According to DFT-r2SCAN, Ni2Cu5Zn5 (C2/m) has a Ni 3d contribution to N(EF) in states per eV per Ni atom of 0.78, a Cu 3d contribution to N(EF) in states per eV per Cu atom of 0.10 and a Zn 3d contribution to N(EF) in states per eV per Zn atom of 0.009. At the DFT-r2SCAN level, CeEuAl2O6 (Imm2) shows a Ce 5d contribution to N(EF) in states per eV per Ce atom of 0.011, a Ce 4f contribution to N(EF) in states per eV per Ce atom of 5.38, a Eu 5d contribution to N(EF) in states per eV per Eu atom of 0.040, a Eu 4f contribution to N(EF) in states per eV per Eu atom of 4.18, an Al 3p contribution to N(EF) in states per eV per Al atom of 0.002 and an O 2p contribution to N(EF) in states per eV per O atom of 0.053. According to DFT-r2SCAN, La2YSi2 (P4/mbm) has a La 5d contribution to N(EF) in states per eV per La atom of 0.74, a La 4f contribution to N(EF) in states per eV per La atom of 0.061, an Y 4d contribution to N(EF) in states per eV per Y atom of 0.93 and a Si 3p contribution to N(EF) in states per eV per Si atom of 0.17. At the DFT-r2SCAN level, ordered CaGa0.25Al0.75 (Pmm2) shows a Ca 3d contribution to N(EF) in states per eV per Ca atom of 0.35, a Ga 4s contribution to N(EF) in states per eV per Ga atom of 0.022, a Ga 4p contribution to N(EF) in states per eV per Ga atom of 0.47 and an Al 3p contribution to N(EF) in states per eV per Al atom of 0.45. According to DFT-r2SCAN, MgZn6Ga12 (R-3) has a Zn 3d contribution to N(EF) in states per eV per Zn atom of 0.012, a Ga 4s contribution to N(EF) in states per eV per Ga atom of 0.086 and a Ga 4p contribution to N(EF) in states per eV per Ga atom of 0.32. According to DFT-r2SCAN, Hf3NbAl2C2 (P3m1) has a Hf 5d contribution to N(EF) in states per eV per Hf atom of 0.43, a Nb 4d contribution to N(EF) in states per eV per Nb atom of 0.63, an Al 3p contribution to N(EF) in states per eV per Al atom of 0.14 and a C 2p contribution to N(EF) in states per eV per C atom of 0.037. At the DFT-r2SCAN level, ZrZnGe2 (P4/nmm) shows a Zr 4d contribution to N(EF) in states per eV per Zr atom of 0.21, a Zn 3d contribution to N(EF) in states per eV per Zn atom of 0.005, a Ge 4s contribution to N(EF) in states per eV per Ge atom of 0.020 and a Ge 4p contribution to N(EF) in states per eV per Ge atom of 0.12. At the DFT-r2SCAN level, Y2Ni3B6 (Cmmm) shows an Y 4d contribution to N(EF) in states per eV per Y atom of 0.43, a Ni 3d contribution to N(EF) in states per eV per Ni atom of 0.48 and a B 2p contribution to N(EF) in states per eV per B atom of 0.17. At the DFT-r2SCAN level, Zr2TiPd4P4 (Pm) shows a Zr 4d contribution to N(EF) in states per eV per Zr atom of 0.18, a Ti 3d contribution to N(EF) in states per eV per Ti atom of 0.38, a Pd 4d contribution to N(EF) in states per eV per Pd atom of 0.072 and a P 3p contribution to N(EF) in states per eV per P atom of 0.068. According to DFT-r2SCAN, Sr8In3 (P-1) has a Sr 4d contribution to N(EF) in states per eV per Sr atom of 0.19, an In 5s contribution to N(EF) in states per eV per In atom of 0.004 and an In 5p contribution to N(EF) in states per eV per In atom of 0.14. According to r2SCAN+U, CoPdIrO6 (P-31c) has a Co 3d contribution to N(EF) in states per eV per Co atom of 0.067, a Pd 4d contribution to N(EF) in states per eV per Pd atom of 0.053, an Ir 5d contribution to N(EF) in states per eV per Ir atom of 0.21 and an O 2p contribution to N(EF) in states per eV per O atom of 0.077. According to DFT-r2SCAN, Mg2Ag8In (Imm2) has an Ag 4d contribution to N(EF) in states per eV per Ag atom of 0.037, an In 5s contribution to N(EF) in states per eV per In atom of 0.089 and an In 5p contribution to N(EF) in states per eV per In atom of 0.68. At the DFT-r2SCAN level, BaPdIn2Ge (I4mm) shows a Ba 5d contribution to N(EF) in states per eV per Ba atom of 0.37, a Pd 4d contribution to N(EF) in states per eV per Pd atom of 0.21, an In 5s contribution to N(EF) in states per eV per In atom of 0.10, an In 5p contribution to N(EF) in states per eV per In atom of 0.30, a Ge 4s contribution to N(EF) in states per eV per Ge atom of 0.022 and a Ge 4p contribution to N(EF) in states per eV per Ge atom of 0.43. At the DFT-r2SCAN level, BaCuMgSe3 (Cmcm) shows a Ba 5d contribution to N(EF) in states per eV per Ba atom of 0.13, a Cu 3d contribution to N(EF) in states per eV per Cu atom of 1.01 and a Se 4p contribution to N(EF) in states per eV per Se atom of 0.90. At the DFT-r2SCAN level, FeIr3 (P63/mmc) shows a Fe 3d contribution to N(EF) in states per eV per Fe atom of 0.43 and an Ir 5d contribution to N(EF) in states per eV per Ir atom of 0.81. According to DFT-r2SCAN, Sc2Ni2Pt (P4/mbm) has a Sc 3d contribution to N(EF) in states per eV per Sc atom of 0.57, a Ni 3d contribution to N(EF) in states per eV per Ni atom of 0.40 and a Pt 5d contribution to N(EF) in states per eV per Pt atom of 0.23. At the DFT-r2SCAN level, ZnIn12Bi3 (P4/mmm) shows a Zn 3d contribution to N(EF) in states per eV per Zn atom of 0.004, an In 5s contribution to N(EF) in states per eV per In atom of 0.13, an In 5p contribution to N(EF) in states per eV per In atom of 0.29, a Bi 6s contribution to N(EF) in states per eV per Bi atom of 0.057 and a Bi 6p contribution to N(EF) in states per eV per Bi atom of 0.44. At the DFT-r2SCAN level, Mg3Au4Ge (R-3m) shows an Au 5d contribution to N(EF) in states per eV per Au atom of 0.060, a Ge 4s contribution to N(EF) in states per eV per Ge atom of 0.087 and a Ge 4p contribution to N(EF) in states per eV per Ge atom of 0.46. According to r2SCAN+rVV10, Ba6In2NF (Fm-3m) has a Ba 5d contribution to N(EF) in states per eV per Ba atom of 0.50, an In 5s contribution to N(EF) in states per eV per In atom of 0.019, an In 5p contribution to N(EF) in states per eV per In atom of 1.24, a N 2p contribution to N(EF) in states per eV per N atom of 0.018 and a F 2p contribution to N(EF) in states per eV per F atom of 0.002. According to DFT-r2SCAN, Ca2YPt7P3 (I-4m2) has a Ca 3d contribution to N(EF) in states per eV per Ca atom of 0.16, an Y 4d contribution to N(EF) in states per eV per Y atom of 0.15, a Pt 5d contribution to N(EF) in states per eV per Pt atom of 0.29 and a P 3p contribution to N(EF) in states per eV per P atom of 0.30. At the DFT-r2SCAN level, CaPd15Bi4 (P4/mmm) shows a Ca 3d contribution to N(EF) in states per eV per Ca atom of 0.062, a Pd 4d contribution to N(EF) in states per eV per Pd atom of 0.32, a Bi 6s contribution to N(EF) in states per eV per Bi atom of 0.036 and a Bi 6p contribution to N(EF) in states per eV per Bi atom of 0.63. At the DFT-r2SCAN level, ZrTi2Pt9 (P4/mmm) shows a Zr 4d contribution to N(EF) in states per eV per Zr atom of 0.13, a Ti 3d contribution to N(EF) in states per eV per Ti atom of 0.55 and a Pt 5d contribution to N(EF) in states per eV per Pt atom of 0.058. At the DFT-r2SCAN level, CaRhSn5 (P4/mmm) shows a Ca 3d contribution to N(EF) in states per eV per Ca atom of 0.13, a Rh 4d contribution to N(EF) in states per eV per Rh atom of 0.37, a Sn 5s contribution to N(EF) in states per eV per Sn atom of 0.072 and a Sn 5p contribution to N(EF) in states per eV per Sn atom of 0.25. According to DFT-r2SCAN, HfTaAl6 (P4/mmm) has a Hf 5d contribution to N(EF) in states per eV per Hf atom of 0.50, a Ta 5d contribution to N(EF) in states per eV per Ta atom of 0.54 and an Al 3p contribution to N(EF) in states per eV per Al atom of 0.074. According to r2SCAN+U, Fe2Sc2O7 (Fd-3m) has a Fe 3d contribution to N(EF) in states per eV per Fe atom of 0.19, a Sc 3d contribution to N(EF) in states per eV per Sc atom of 0.019 and an O 2p contribution to N(EF) in states per eV per O atom of 0.19. According to DFT-r2SCAN, EuCo2Al9 (P6/mmm) has a Eu 5d contribution to N(EF) in states per eV per Eu atom of 0.17, a Eu 4f contribution to N(EF) in states per eV per Eu atom of 0.29, a Co 3d contribution to N(EF) in states per eV per Co atom of 0.18 and an Al 3p contribution to N(EF) in states per eV per Al atom of 0.10. According to DFT-r2SCAN, NiPd6Sn (P4/mmm) has a Ni 3d contribution to N(EF) in states per eV per Ni atom of 1.51, a Pd 4d contribution to N(EF) in states per eV per Pd atom of 0.77, a Sn 5s contribution to N(EF) in states per eV per Sn atom of 0.11 and a Sn 5p contribution to N(EF) in states per eV per Sn atom of 0.22. According to DFT-r2SCAN, Ti3Co2Ag (P4/mmm) has a Ti 3d contribution to N(EF) in states per eV per Ti atom of 0.90, a Co 3d contribution to N(EF) in states per eV per Co atom of 0.22 and an Ag 4d contribution to N(EF) in states per eV per Ag atom of 0.067. At the DFT-r2SCAN level, Ti6Fe5Pt (Cmmm) shows a Ti 3d contribution to N(EF) in states per eV per Ti atom of 0.38, a Fe 3d contribution to N(EF) in states per eV per Fe atom of 0.73 and a Pt 5d contribution to N(EF) in states per eV per Pt atom of 0.18. At the DFT-r2SCAN level, Zr6ZnGa (Pm-3) shows a Zr 4d contribution to N(EF) in states per eV per Zr atom of 0.41, a Zn 3d contribution to N(EF) in states per eV per Zn atom of 0.008, a Ga 4s contribution to N(EF) in states per eV per Ga atom of 0.029 and a Ga 4p contribution to N(EF) in states per eV per Ga atom of 0.11. At the DFT-r2SCAN level, Ca8Pd2Ag (Cm) shows a Ca 3d contribution to N(EF) in states per eV per Ca atom of 0.54, a Pd 4d contribution to N(EF) in states per eV per Pd atom of 0.077 and an Ag 4d contribution to N(EF) in states per eV per Ag atom of 0.025. At the DFT-r2SCAN level, FeRh8Pt2 (C2/m) shows a Fe 3d contribution to N(EF) in states per eV per Fe atom of 0.50, a Rh 4d contribution to N(EF) in states per eV per Rh atom of 1.22 and a Pt 5d contribution to N(EF) in states per eV per Pt atom of 0.91.